DFT results

Task: estimate the DFT-PBEsol result for silicon-site arsenic (next to 2 Ni, 3 Si and 4 Ta) in monoclinic Ta3NiSi4 (space group Pm, monoclinic) (6.25% As-doped).
Answer: electronic DOS in a window of about ±0.4 eV centered on the Fermi energy 0.462 states/eV per atom

Task: estimate the DFT (r2SCAN) result for a neutral gold-on-copper antisite in auricupride (AuCu3) (32-atom supercell, Cu-rich conditions) (remark: doubtful: it includes the strain energy of another functional's geometry).
Answer: ΔE_f 0.55 eV

Q: What does DFT (LDA) give for monoclinic Sn2Ge2SSe3 (space group Pm, monoclinic)?
A: The conduction-band effective mass is 0.28 m0.

Task: estimate the rVV10 result for neutral interstitial helium in 1T'-molybdenum ditelluride (supercell size: 24 atoms, reference: pure elements).
Answer: ΔE_f 0.64 eV

Task: estimate the DFT (r2SCAN) result for cadmium-site silver (site 3 of 4) in trigonal MgCd4ZnS6 (space group P3m1, trigonal) (1-in-16 replacement) (remark: doubtful: the moment doesn't fit the electron count, so bands are partly filled on this k-mesh).
Answer: net spin magnetic moment per cell 0.791 Bohr magnetons and largest on-site spin moment 0.164 Bohr magnetons

Task: estimate the B3LYP result for trigonal Gd3Sc4InO12 (space group P3m1, trigonal).
Answer: calculated electronic band gap 3.67 eV

Q: What does rSCAN give for monoclinic AgCuI2 (space group P2_1/m, monoclinic)?
A: The calculated lowest direct band-gap energy E_dir is 1.505 eV.

Task: estimate the DFT-PBEsol result for monoclinic Mg8ZnCdO10 (space group C2/m, monoclinic).
Answer: calculated electronic band gap 2.70 eV

Task: estimate the PBE+D3(BJ) result for a free-standing 2D crystal of SnGeC2.
Answer: valence band maximum below the vacuum level 4.66 eV

Q: What does DFT-PBE give for trigonal In3As2Sb(11-20) surface (space group P3m1, trigonal) (slab thickness = 6.6 Å)?
A: The valence band maximum below the vacuum level is 4.68 eV.

Q: What does DFT-PBE give for tetragonal Zn2CdHgSe4 (space group P-42m, tetragonal)?
A: The cell volume per atom is 26.8 Å3/atom.

Task: estimate the r²SCAN+rVV10 result for sulfur-site phosphorus (3-fold site) in monoclinic Sb2S3 (antimony trisulfide) (space group C2/m, monoclinic) (1-in-18 replacement) (remark: doubtful: it includes the strain energy of another functional's geometry).
Answer: ΔE_sub 1.64 eV